We ran GGA-PBEsol on the band of the Si-Cl stretch of Cl bonded to Si (mixed with the motion of the slab's own bonds; one mode per cell) at the reacting site before the step Cl* + H* → HCl(g) (with both atoms from the first of two neighbouring top atoms that aren't dimerised (SiH-Cl and GeH-H); each site atom also has an outer H) on Si(001)-(2×1):H surface (termination intact outside the sites involved) (2.4 nm² per periodic cell) (remark: not checked against measurements; rough, from few k-points) and found that its IR intensity per cell summed over both in-plane directions is 8.6 km/mol.

We ran GGA-PBEsol on the band of the C-H stretch of CH3 bonded to N (mixed with the symmetric C-H stretch of CH3 bonded to Si; the 2nd highest in wavenumber of 3 such; one mode per cell) at the reacting site after the step SiMe3(NMe2) → SiMe3* + NMe2* on bare monoclinic HfO2(-111) (1.3 nm² cell) (remark: not checked against measurements; the product may have lower forms; rough, from few k-points) and found that its IR intensity per cell summed over both in-plane directions is 27 km/mol.

When the band of the Si-O stretch of OH bonded to Si (mixed with the motion of the slab's own bonds; 2 modes per cell) at the reacting site before the step Hf-O-H* + SiCl4 → Hf-O-SiCl3* + HCl (earlier: HfCl4 binds at O-H and loses Cl as HCl, then H2O replaces the grafted group's Cl with OH, releasing HCl (three times)) on α-cristobalite SiO2(101) with 4.9 single silanols per nm² (1.6 nm² cell) is calculated with r²SCAN+rVV10 (remark: not checked against measurements), the infrared intensity I⊥ (per cell, field perpendicular to the surface plane) is 110 km/mol.

When the band of the antisymmetric N-H stretch of hydrogen-bonded NH2 bonded to Si (one mode per cell) at the reacting site before the step N-MoF5* + NH3 → N-MoF4(NH2)* + HF (earlier: MoF6 binds at N-H and loses F as HF; one surface proton had also moved) on β-Si3N4(0001) with 6.0 NH2 and 6.0 NH per nm² (1.5 nm² cell) is calculated with rev-vdW-DF2 (remark: not checked against measurements), the infrared intensity I⊥ (per cell, field perpendicular to the surface plane) is 10 km/mol.

When the band of the O-H stretch of OH bonded to two In (one mode per cell) at the reacting site before the step O-H* + SiMe3(NMe2) → O-SiMe3* + HNMe2 on hydroxyl-terminated bixbyite In2O3(111) with 3.4 bridging OH groups per square nanometer (1.8 nm² per periodic cell) is calculated with GGA-PBEsol (remark: not checked against measurements; rough, from few k-points), the IR intensity per cell summed over both in-plane directions is 0.4 km/mol.

We ran GGA-PBEsol on the band of the antisymmetric Ge-H stretch of GeH2 bonded to two Ge (2 modes per cell) at the reacting site before the step H* + H* → H2(g) (with both atoms from the first of two neighbouring top atoms that aren't dimerised (GeH-H and GeH-H); each site atom also has an outer H) on hydrogen-terminated Ge(001) 2×1 surface (2.6 nm² per periodic cell) (remark: not checked against measurements) and found that its infrared intensity I⊥ (per cell, field perpendicular to the surface plane) is 11 km/mol.

We ran GGA-PBEsol on the band of the Al-N stretch of NH2 bonded to Al (mixed with the rock of NH2 bonded to Al; motion of the slab's own bonds; the higher in wavenumber of 2 such; one mode per cell) at the reacting site before the step N-H* + MoO2Cl2 → N-MoO2Cl* + HCl on AlN(10-10) surface with each top-layer Al capped by one NH2 and each top-layer N by one H (0.9 nm² per periodic cell) (remark: not checked against measurements; rough, from few k-points) and found that its IR intensity per cell summed over both in-plane directions is 2.8 km/mol.

When the band of the Al-O stretch of OH bonded to two Al (mixed with the motion of the slab's own bonds; 3 modes per cell) at the reacting site after the step O-H* + HfCl4 → O-HfCl3* + HCl on α-Al2O3(0001) (hydroxylated, bridging OH: 15.3 nm⁻²) (1.4 nm² per periodic cell) is calculated with r²SCAN+rVV10 (remark: not checked against measurements; the product may have lower forms; less sure, as it couples to atoms that were held), the infrared intensity I⊥ (per cell, field perpendicular to the surface plane) is 15 km/mol.